Ba$_{4}$Ti$_{3}$O$_{10}$ (Cmce), -1.2% uniaxial strain along [010] by DFT-PBEsol -> average electron effective mass 0.66 m₀
Mg$_{6}$Zn$_{2}$BN (P4/mmm) by DFT-PBE -> ρ$_{calc}$ 2.870 g cm⁻³, mean nearest-neighbour distance 2.360 Å, length of lattice vector a 4.447 Å, cell length c 8.818 Å, average of the 2 shortest interatomic distances from the Mg site 2.217 Å
CoCrS$_{2}$Br$_{2}$, free-standing 2D crystal by DFT-r2SCAN -> conduction band minimum below the vacuum level 5.8 eV
InAu$_{2}$Sb (P-6m2) by DFT-PBE -> bulk resistivity × MFP, basal plane 11.85 10⁻¹⁶ Ω m², c-axis resistivity–mean free path product 15.30 10⁻¹⁶ Ω m²
CoAg$_{3}$ (Pmmm) by MACE-MPA-0 (machine-learned potential) -> enthalpy of formation 0.3 eV atom⁻¹
ZrNbN2 (P4/mmm), -1% uniaxial strain along [001] by DFT-PBEsol -> length of lattice vector a 3.162 Å, cell length c 4.425 Å, ρ$_{calc}$ 7.963 g cm⁻³, mean nearest-neighbour distance 2.213 Å, minimum first-shell distance around Zr 2.213 Å, d$_{max}$ from Zr to its first coordination shell 2.236 Å
BaZnSe2 (P3m1), at 1 GPa by AM05 -> average volume per atom 32 Å³/atom
Cs$_{2}$PbSnI$_{6}$ (P4/mmm) by DFT-PBE -> enthalpy of formation -1.1 eV atom⁻¹